Relaxed structures from a DFT study of CH2OH adsorbed on Ru(10-15) precovered with 1.2 dmpd per nm²

They can include metastable forms and reference structures, such as a clean host or a free molecule. Learned potentials proposed many of the starting structures, and made any amorphous part.

A slab (C15H25ORu100), relaxed in rev-vdW-DF2 with the first 50 atoms held:
141
Lattice="14.2115 0 0 -6.4626 11.9131 0 0 0 25" pbc="T T F"
Ru 7.378 0.919 6
Ru 6.086 3.301 6
Ru 4.793 5.684 6
Ru 3.501 8.067 6
Ru 2.208 10.449 6
Ru 0.273 0.148 6.134
Ru -1.02 2.53 6.134
Ru -2.312 4.913 6.134
Ru -3.605 7.296 6.134
Ru -4.897 9.678 6.134
Ru 4.793 1.058 6.803
Ru 3.501 3.441 6.803
Ru 2.208 5.824 6.803
Ru 0.916 8.206 6.803
Ru -0.377 10.589 6.803
Ru 11.899 0.287 6.937
Ru 10.607 2.67 6.937
Ru 9.314 5.053 6.937
Ru 8.022 7.435 6.937
Ru 6.729 9.818 6.937
Ru 2.208 1.198 7.607
Ru 0.916 3.581 7.607
Ru -0.377 5.963 7.607
Ru -1.669 8.346 7.607
Ru -2.962 10.729 7.607
Ru 9.314 0.427 7.741
Ru 8.022 2.81 7.741
Ru 6.729 5.192 7.741
Ru 5.437 7.575 7.741
Ru 4.144 9.957 7.741
Ru -0.377 1.338 8.411
Ru -1.669 3.72 8.411
Ru -2.962 6.103 8.411
Ru -4.254 8.485 8.411
Ru -5.547 10.868 8.411
Ru 6.729 0.567 8.544
Ru 5.437 2.949 8.544
Ru 4.144 5.332 8.544
Ru 2.852 7.714 8.544
Ru 1.559 10.097 8.544
Ru 11.25 1.477 9.214
Ru 9.957 3.86 9.214
Ru 8.665 6.242 9.214
Ru 7.372 8.625 9.214
Ru 6.08 11.008 9.214
Ru 4.144 0.706 9.348
Ru 2.852 3.089 9.348
Ru 1.559 5.471 9.348
Ru 0.267 7.854 9.348
Ru -1.026 10.237 9.348
Ru 8.671 1.621 10.016
Ru 7.379 4.001 10.015
Ru 6.085 6.379 10.022
Ru 4.793 8.769 10.023
Ru 3.495 11.153 10.017
Ru 1.564 0.853 10.119
Ru 0.271 3.226 10.114
Ru -1.019 5.615 10.113
Ru -2.319 7.998 10.117
Ru -3.598 10.377 10.118
Ru 6.079 1.758 10.796
Ru 4.787 4.14 10.793
Ru 3.493 6.527 10.774
Ru 2.205 8.903 10.771
Ru 0.908 11.289 10.794
Ru 13.174 0.986 10.95
Ru 10.6 5.754 10.945
Ru 8.012 10.509 10.942
Ru 11.895 3.366 10.951
Ru 9.303 8.133 10.957
Ru 2.18 4.259 11.616
Ru 0.902 6.658 11.623
Ru -0.413 9.036 11.615
Ru 10.598 1.12 11.723
Ru 3.475 1.892 11.656
Ru 9.31 3.507 11.711
Ru 8.007 5.881 11.723
Ru 6.704 8.257 11.719
Ru 5.416 10.649 11.73
Ru -1.688 11.412 11.656
Ru -0.39 4.416 12.321
Ru -1.685 6.802 12.322
Ru -4.281 11.557 12.336
Ru 0.871 2.028 12.354
Ru -3.015 9.163 12.352
Ru 7.963 1.232 12.48
Ru 6.666 3.625 12.479
Ru 5.399 6.013 12.47
Ru 4.13 8.404 12.462
Ru 2.812 10.781 12.465
Ru 11.347 4.616 13.135
Ru 10.01 6.955 13.148
Ru 8.697 9.372 13.121
Ru 7.481 11.71 13.122
Ru 5.486 1.432 13.23
Ru 12.587 2.223 13.156
Ru 4.188 3.795 13.256
Ru 2.877 6.17 13.297
Ru 1.571 8.575 13.295
Ru 0.3 10.969 13.256
H 6.645 8.838 14.404
H 8.434 5.686 14.938
O 7.354 9.342 14.887
C 6.941 10.753 14.903
H 10.669 1.637 14.966
H 9.742 3.77 15.039
C 11.691 2.016 15.093
C 10.702 4.3 15.129
C 3.027 5.005 15.145
C 9.295 6.351 15.079
H 5.859 10.812 15.095
C 0.692 9.329 15.155
C 11.862 3.438 15.278
H 2.034 4.569 15.299
C 10.588 5.744 15.277
C 2.086 7.289 15.307
H -0.215 8.735 15.313
C 3.248 6.419 15.406
H 1.122 6.77 15.38
C 1.998 8.738 15.4
H 4.049 9.49 15.367
H 3.843 4.329 15.48
H -0.62 4.772 15.537
H -1.58 6.511 15.541
H 4.954 7.783 15.541
H 0.574 10.381 15.49
H 9.074 7.26 15.649
H 12.339 1.363 15.69
H 5.349 6.067 15.687
H 2.816 10.693 15.748
H 7.515 11.216 15.722
H -0.32 3.068 15.899
C 4.598 6.83 15.943
H -2.873 7.655 15.926
C 3.102 9.641 15.899
C -1.068 3.87 15.969
C -2.582 6.597 15.978
H -1.268 4.066 17.038
H -2.517 6.307 17.042
H 4.558 6.918 17.044
H 3.28 9.48 16.977

A slab (C15H25ORu100), relaxed in rev-vdW-DF2 with the first 50 atoms held:
141
Lattice="14.2115 0 0 -6.4626 11.9131 0 0 0 25" pbc="T T F"
Ru 7.378 0.919 6
Ru 6.086 3.301 6
Ru 4.793 5.684 6
Ru 3.501 8.067 6
Ru 2.208 10.449 6
Ru 0.273 0.148 6.134
Ru -1.02 2.53 6.134
Ru -2.312 4.913 6.134
Ru -3.605 7.296 6.134
Ru -4.897 9.678 6.134
Ru 4.793 1.058 6.803
Ru 3.501 3.441 6.803
Ru 2.208 5.824 6.803
Ru 0.916 8.206 6.803
Ru -0.377 10.589 6.803
Ru 11.899 0.287 6.937
Ru 10.607 2.67 6.937
Ru 9.314 5.053 6.937
Ru 8.022 7.435 6.937
Ru 6.729 9.818 6.937
Ru 2.208 1.198 7.607
Ru 0.916 3.581 7.607
Ru -0.377 5.963 7.607
Ru -1.669 8.346 7.607
Ru -2.962 10.729 7.607
Ru 9.314 0.427 7.741
Ru 8.022 2.81 7.741
Ru 6.729 5.192 7.741
Ru 5.437 7.575 7.741
Ru 4.144 9.957 7.741
Ru -0.377 1.338 8.411
Ru -1.669 3.72 8.411
Ru -2.962 6.103 8.411
Ru -4.254 8.485 8.411
Ru -5.547 10.868 8.411
Ru 6.729 0.567 8.544
Ru 5.437 2.949 8.544
Ru 4.144 5.332 8.544
Ru 2.852 7.714 8.544
Ru 1.559 10.097 8.544
Ru 11.25 1.477 9.214
Ru 9.957 3.86 9.214
Ru 8.665 6.242 9.214
Ru 7.372 8.625 9.214
Ru 6.08 11.008 9.214
Ru 4.144 0.706 9.348
Ru 2.852 3.089 9.348
Ru 1.559 5.471 9.348
Ru 0.267 7.854 9.348
Ru -1.026 10.237 9.348
Ru 8.671 1.617 10.021
Ru 7.382 4.003 10.02
Ru 6.082 6.385 10.022
Ru 4.791 8.768 10.017
Ru 3.5 11.151 10.012
Ru 1.561 0.853 10.118
Ru 0.271 3.225 10.115
Ru -1.018 5.617 10.114
Ru -2.314 8.001 10.12
Ru -3.604 10.374 10.115
Ru 6.078 1.764 10.773
Ru 4.793 4.137 10.769
Ru 3.493 6.519 10.797
Ru 2.201 8.907 10.793
Ru 0.909 11.289 10.793
Ru 11.895 3.361 10.948
Ru 10.601 5.756 10.942
Ru 8.009 10.51 10.948
Ru 13.178 0.981 10.954
Ru 9.299 8.139 10.957
Ru 3.479 1.89 11.632
Ru 2.176 4.266 11.615
Ru 0.902 6.654 11.648
Ru -1.7 11.403 11.62
Ru 10.598 1.12 11.723
Ru 9.301 3.504 11.713
Ru 8.004 5.88 11.723
Ru 6.71 8.257 11.717
Ru -0.399 9.042 11.654
Ru 5.424 10.654 11.724
Ru -0.396 4.417 12.322
Ru -1.687 6.801 12.325
Ru -4.279 11.555 12.331
Ru 0.876 2.035 12.351
Ru -3.015 9.16 12.351
Ru 7.985 1.245 12.467
Ru 6.711 3.641 12.459
Ru 5.395 6.019 12.47
Ru 4.088 8.375 12.483
Ru 2.792 10.773 12.477
Ru 11.346 4.616 13.133
Ru 10.016 6.961 13.147
Ru 8.689 9.371 13.127
Ru 7.479 11.709 13.127
Ru 12.593 2.225 13.157
Ru 1.61 8.582 13.229
Ru 5.462 1.404 13.291
Ru 4.158 3.809 13.291
Ru 2.88 6.201 13.259
Ru 0.313 10.942 13.258
H 6.614 8.791 14.447
O 7.332 9.331 14.873
C 6.877 10.728 14.877
H 10.701 1.666 14.997
H 8.507 5.738 15.002
H 5.787 10.752 15.022
C 5.655 0.252 15.147
C 11.728 2.036 15.111
H 9.798 3.808 15.09
C 9.377 6.395 15.114
C 10.764 4.33 15.151
C 3.268 4.547 15.15
C 4.685 2.522 15.302
C 11.917 3.457 15.284
H 2.369 3.94 15.3
C 10.668 5.775 15.286
H -1.796 11.723 15.318
C 5.862 1.671 15.39
H 3.729 1.988 15.377
H 7.593 3.01 15.351
C 4.579 3.97 15.399
H 6.638 4.711 15.437
H -0.54 4.77 15.501
H 3.137 5.597 15.49
H -1.484 6.529 15.489
H 0.021 11.501 15.477
H 7.956 1.318 15.701
H 12.377 1.379 15.701
H 5.394 5.93 15.726
H 9.178 7.311 15.682
H 7.405 11.206 15.719
C 7.222 2.12 15.873
H -0.263 3.066 15.882
C -0.997 3.881 15.95
C 5.668 4.881 15.916
C -2.475 6.627 15.946
H -2.756 7.687 15.886
H 7.197 2.338 16.956
H -1.181 4.094 17.018
H 5.794 4.749 17.006
H -2.389 6.351 17.012

A slab (C15H25ORu100), relaxed in rev-vdW-DF2 with the first 50 atoms held:
141
Lattice="14.2115 0 0 -6.4626 11.9131 0 0 0 25" pbc="T T F"
Ru 7.378 0.919 6
Ru 6.086 3.301 6
Ru 4.793 5.684 6
Ru 3.501 8.067 6
Ru 2.208 10.449 6
Ru 0.273 0.148 6.134
Ru -1.02 2.53 6.134
Ru -2.312 4.913 6.134
Ru -3.605 7.296 6.134
Ru -4.897 9.678 6.134
Ru 4.793 1.058 6.803
Ru 3.501 3.441 6.803
Ru 2.208 5.824 6.803
Ru 0.916 8.206 6.803
Ru -0.377 10.589 6.803
Ru 11.899 0.287 6.937
Ru 10.607 2.67 6.937
Ru 9.314 5.053 6.937
Ru 8.022 7.435 6.937
Ru 6.729 9.818 6.937
Ru 2.208 1.198 7.607
Ru 0.916 3.581 7.607
Ru -0.377 5.963 7.607
Ru -1.669 8.346 7.607
Ru -2.962 10.729 7.607
Ru 9.314 0.427 7.741
Ru 8.022 2.81 7.741
Ru 6.729 5.192 7.741
Ru 5.437 7.575 7.741
Ru 4.144 9.957 7.741
Ru -0.377 1.338 8.411
Ru -1.669 3.72 8.411
Ru -2.962 6.103 8.411
Ru -4.254 8.485 8.411
Ru -5.547 10.868 8.411
Ru 6.729 0.567 8.544
Ru 5.437 2.949 8.544
Ru 4.144 5.332 8.544
Ru 2.852 7.714 8.544
Ru 1.559 10.097 8.544
Ru 11.25 1.477 9.214
Ru 9.957 3.86 9.214
Ru 8.665 6.242 9.214
Ru 7.372 8.625 9.214
Ru 6.08 11.008 9.214
Ru 4.144 0.706 9.348
Ru 2.852 3.089 9.348
Ru 1.559 5.471 9.348
Ru 0.267 7.854 9.348
Ru -1.026 10.237 9.348
Ru 8.669 1.624 10.022
Ru 7.381 4.007 10.019
Ru 6.086 6.381 10.012
Ru 4.793 8.761 10.018
Ru 3.502 11.153 10.02
Ru 1.569 0.842 10.122
Ru 0.278 3.23 10.119
Ru -1.016 5.608 10.111
Ru -2.313 7.997 10.123
Ru -3.61 10.37 10.125
Ru 6.075 1.753 10.796
Ru 4.787 4.141 10.794
Ru 3.496 6.522 10.793
Ru 2.2 8.91 10.772
Ru 0.914 11.284 10.771
Ru 13.168 0.993 10.939
Ru 11.884 3.365 10.937
Ru 8.008 10.511 10.941
Ru 10.594 5.75 10.95
Ru 9.282 8.131 10.958
Ru 0.891 6.642 11.617
Ru -0.392 9.035 11.628
Ru -1.711 11.413 11.617
Ru 10.579 1.112 11.722
Ru 3.479 1.881 11.658
Ru 9.285 3.491 11.732
Ru 2.182 4.275 11.656
Ru 8.006 5.887 11.724
Ru 6.701 8.263 11.718
Ru 5.398 10.636 11.709
Ru 0.899 2.029 12.323
Ru -0.405 4.395 12.335
Ru -1.675 6.798 12.314
Ru -2.975 9.143 12.342
Ru -4.277 11.562 12.328
Ru 7.979 1.254 12.465
Ru 6.667 3.608 12.482
Ru 5.375 6.005 12.477
Ru 4.103 8.393 12.466
Ru 2.828 10.785 12.457
Ru 12.613 2.224 13.119
Ru 11.304 4.59 13.111
Ru 7.389 11.745 13.142
Ru 4.188 3.814 13.23
Ru 10.095 6.901 13.158
Ru 8.733 9.34 13.17
Ru 5.46 1.438 13.261
Ru 2.896 6.177 13.259
Ru 1.587 8.555 13.295
Ru 0.275 10.956 13.29
H 8.606 4.588 14.522
C 10.261 5.556 14.859
C 12.876 0.817 14.953
H 11.105 4.698 14.958
H 11.879 0.392 15.12
H 6.486 7.918 15.145
H 6.238 10.209 15.053
C 7.302 10.472 15.096
C 1.758 7.424 15.162
C -4.644 9.33 15.225
C -0.556 11.757 15.156
H 12.972 1.866 15.32
O 9.032 5.035 15.292
H 0.762 6.998 15.33
C 8.143 9.306 15.282
C 0.829 9.714 15.307
H -4.075 10.251 15.349
H 2.821 11.894 15.307
C 7.564 11.883 15.262
H 1.98 0.226 15.449
C 1.989 8.84 15.394
H -0.136 9.201 15.407
H 3.742 10.155 15.374
H -1.456 11.165 15.359
C 0.754 11.165 15.379
H 5.803 0.903 15.481
H 2.574 6.747 15.492
H 8.027 7.146 15.571
H -4.114 8.437 15.565
H 8.065 1.207 15.657
H 10.633 6.229 15.653
C 7.421 8.05 15.712
H 4.075 8.453 15.713
C 8.339 0.156 15.837
H 1.02 1.669 15.782
C 1.041 0.575 15.898
C 3.354 9.266 15.885
H 7.162 8.126 16.785
H 8.518 0.03 16.919
H 1.067 0.339 16.977
H 3.325 9.475 16.969

A slab (C15H25ORu100), relaxed in rev-vdW-DF2 with the first 50 atoms held:
141
Lattice="14.2115 0 0 -6.4626 11.9131 0 0 0 25" pbc="T T F"
Ru 7.378 0.919 6
Ru 6.086 3.301 6
Ru 4.793 5.684 6
Ru 3.501 8.067 6
Ru 2.208 10.449 6
Ru 0.273 0.148 6.134
Ru -1.02 2.53 6.134
Ru -2.312 4.913 6.134
Ru -3.605 7.296 6.134
Ru -4.897 9.678 6.134
Ru 4.793 1.058 6.803
Ru 3.501 3.441 6.803
Ru 2.208 5.824 6.803
Ru 0.916 8.206 6.803
Ru -0.377 10.589 6.803
Ru 11.899 0.287 6.937
Ru 10.607 2.67 6.937
Ru 9.314 5.053 6.937
Ru 8.022 7.435 6.937
Ru 6.729 9.818 6.937
Ru 2.208 1.198 7.607
Ru 0.916 3.581 7.607
Ru -0.377 5.963 7.607
Ru -1.669 8.346 7.607
Ru -2.962 10.729 7.607
Ru 9.314 0.427 7.741
Ru 8.022 2.81 7.741
Ru 6.729 5.192 7.741
Ru 5.437 7.575 7.741
Ru 4.144 9.957 7.741
Ru -0.377 1.338 8.411
Ru -1.669 3.72 8.411
Ru -2.962 6.103 8.411
Ru -4.254 8.485 8.411
Ru -5.547 10.868 8.411
Ru 6.729 0.567 8.544
Ru 5.437 2.949 8.544
Ru 4.144 5.332 8.544
Ru 2.852 7.714 8.544
Ru 1.559 10.097 8.544
Ru 11.25 1.477 9.214
Ru 9.957 3.86 9.214
Ru 8.665 6.242 9.214
Ru 7.372 8.625 9.214
Ru 6.08 11.008 9.214
Ru 4.144 0.706 9.348
Ru 2.852 3.089 9.348
Ru 1.559 5.471 9.348
Ru 0.267 7.854 9.348
Ru -1.026 10.237 9.348
Ru 8.666 1.624 10.017
Ru 7.38 4.003 10.016
Ru 6.085 6.384 10.014
Ru 4.795 8.762 10.023
Ru 3.5 11.152 10.02
Ru 1.568 0.849 10.12
Ru 0.274 3.232 10.12
Ru -1.021 5.616 10.115
Ru -2.316 8 10.117
Ru -3.612 10.377 10.122
Ru 6.078 1.76 10.795
Ru 4.786 4.141 10.795
Ru 3.495 6.522 10.794
Ru 2.202 8.909 10.774
Ru 0.91 11.285 10.773
Ru 11.888 3.359 10.947
Ru 10.597 5.745 10.935
Ru 9.297 8.128 10.938
Ru 13.172 0.978 10.963
Ru 8.003 10.521 10.966
Ru 0.884 6.645 11.619
Ru -0.392 9.037 11.632
Ru -1.702 11.415 11.617
Ru 10.578 1.12 11.723
Ru 3.485 1.881 11.658
Ru 9.293 3.496 11.726
Ru 2.186 4.273 11.654
Ru 7.989 5.88 11.715
Ru 6.703 8.257 11.721
Ru 5.408 10.635 11.709
Ru 0.89 2.014 12.344
Ru -0.417 4.421 12.345
Ru -1.681 6.798 12.313
Ru -2.962 9.194 12.321
Ru -4.296 11.568 12.335
Ru 7.983 1.256 12.462
Ru 6.671 3.614 12.48
Ru 5.375 6.008 12.482
Ru 4.104 8.391 12.471
Ru 2.835 10.788 12.459
Ru 12.667 2.239 13.105
Ru 11.281 4.596 13.112
Ru 10.035 6.944 13.138
Ru 4.192 3.811 13.23
Ru 8.743 9.366 13.172
Ru 7.386 11.724 13.154
Ru 5.469 1.439 13.261
Ru 2.889 6.175 13.255
Ru 1.594 8.554 13.301
Ru 0.293 10.956 13.302
H 5.028 11.531 14.133
O 5.707 11.89 14.779
C 11.941 1.409 14.867
C 10.082 5.608 14.918
H 9.07 5.212 15.048
H 10.878 1.616 15.059
C 7.921 9.979 15.146
H 10.868 4.878 15.247
C 1.714 7.402 15.151
H 8.246 7.409 15.212
C 9.229 7.895 15.175
H -2.94 9.967 15.172
C -0.458 11.813 15.177
H 0.704 7.004 15.3
C 10.361 6.994 15.259
H -2.031 8.206 15.335
C -5.017 9.337 15.308
H 6.997 9.404 15.272
C 0.862 9.718 15.318
H 2.926 11.781 15.285
C 1.993 8.805 15.407
H -0.117 9.238 15.432
C 0.833 11.171 15.378
H -1.373 11.271 15.43
H 5.962 0.969 15.478
H 2.502 6.691 15.481
H 3.783 10.077 15.543
H 7.852 11.011 15.511
H 8.238 1.178 15.577
H -4.075 11.237 15.646
H 12.57 1.77 15.696
H -1.811 6.488 15.688
H 4.066 8.343 15.713
C 8.457 0.122 15.803
C -2.493 7.341 15.826
C -3.843 10.168 15.764
C 3.36 9.154 15.949
H -3.614 9.975 16.828
H 8.632 0.029 16.89
H -2.566 7.554 16.908
H 3.312 9.257 17.048
